Simulation summary

Calculations on Hf(NEt2)4 adsorbed on dried amorphous SiO2, with strained, exposed Si and 1.4 free OH per nm² (coverage 0.34 per nm², reacted: HfC16H41N4 (with H from the surface, on O)) with RPBE-D3//r2SCAN+rVV10 (remark: the same calculation in r2SCAN+rVV10 missed its lab check; one small patch, and a learned potential made the glass; the surface is metastable, as it has a lower form; other products may be lower) yield a reactive adsorption energy E_ads vs. gas-phase adsorbate (more negative = stronger binding) of -2.33 eV. With ωB97M-V//r2SCAN+rVV10, we obtain for atomic O on the β-Si3N4(10-10) surface carrying 4.5 NH2 and 4.5 NH per nm² (coverage 0.76 per nm², reacted: NOH2 (with NH2 from the surface, on Si)) (remark: not checked against measurements; other products may be lower) a reactive adsorption energy E_ads vs. gas-phase adsorbate (more negative = stronger binding) of -3.39 eV.